{"formula": "cubic In2O3", "sg": "Ia-3, No. 206", "case": "bixbyite (Ia-3), shear system (011)[1-11] with the other five stress components relaxed", "xc": "r2SCAN", "In-O bond length (most elongated bond of this type) under a shear strain of 17.5% [Å]": 2.430, "In-O bond length (most elongated bond of this type) under a shear strain of 21% [Å]": 2.544, "In-O bond length (most elongated bond of this type) under a shear strain of 24.5% [Å]": 2.804, "In-O bond length (most elongated bond of this type) under a shear strain of 28% [Å]": 3.066}